Calculated properties

r²SCAN gives cubic Pt$_{7}$Zn [#225] a states at the Fermi level of 1.16 per eV per atom.
r²SCAN gives Ca2Zn2GeSi [P-6m2] a states at the Fermi level of 0.12 per eV per atom.
r²SCAN predicts that tetragonal CoRhAs [#129] has a states at the Fermi level of 0.56 per eV per atom.
r²SCAN predicts that hexagonal IrAl$_{6}$Si$_{2}$ [#189] has a states at the Fermi level of 0.17 per eV per atom.